Computed values

* the aqueous conversion of [Co(C4H3O6)(H2O)3]⁻ (octahedral, quartet, ligand bound by 1 alcohol O, 1 alcohol OH and 1 carboxyl O, protonated at coordinated alcohol O) to [Co(C4H3O6)(H2O)4]⁻ (octahedral, quartet, ligand bound by 1 alcohol O and 1 alcohol OH, protonated at coordinated alcohol O), balanced by liquid water; ligand, in any protonation state: L-tartrate: PBE0-D3(BJ)/SMD//B3LYP-D4 with no outer waters (remark: not checked against measurements) Gibbs energy change under standard-state conditions at 25 °C 12.4 kJ/mol
* Br + Y system (two neutral atoms in free space), pair energy minus the sum of the isolated-atom energies, lowest state found: scalar-relativistic Hartree-Fock (remark: not checked against measurements) interaction energy at a separation of 0.3 Å 8676.1 eV, interaction energy at a separation of 0.35 Å 5853.1 eV, interaction energy at a separation of 0.4 Å 4053.5 eV, interaction energy at a separation of 0.45 Å 2928.2 eV, interaction energy at a separation of 0.5 Å 2183.6 eV, interaction energy at a separation of 0.6 Å 1165.3 eV
* the gas-phase dissociative electron attachment e⁻ + IrI(CO)2 → IrI(CO)⁻ + CO: ωB97M-V//ωB97X-D3(BJ) (remark: not checked against measurements) thermochemical onset at 0 K -1.03 eV
* hydroxylated monoclinic HfO2(-111), with 2.3 terminal OH and 2.3 bridging OH per nm², then modified (OH replaced by Cl: 3.1 per nm²), recoil ejection of Cl from the surface, kick along the outward normal to the Cl atom, which has 2 Cl-Hf bonds to the surface and lies 0.28 Å below the highest atom, 1.31 nm² cell at 0 K: r2SCAN molecular dynamics (remark: not checked against measurements; the fragment may still share charge with the slab where its flight was stopped; from the kinematics of one elastic head-on hit from behind, so not a sputtering threshold) He ion energy at which the maximum energy transfer equals the threshold recoil energy 18.0 eV, Ne ion energy at which the maximum energy transfer equals the threshold recoil energy 7.09 eV, Ar ion energy at which the maximum energy transfer equals the threshold recoil energy 6.58 eV, Kr ion energy at which the maximum energy transfer equals the threshold recoil energy 7.84 eV, Xe ion energy at which the maximum energy transfer equals the threshold recoil energy 9.79 eV, minimum incident electron energy to transfer the threshold recoil energy 96.7 keV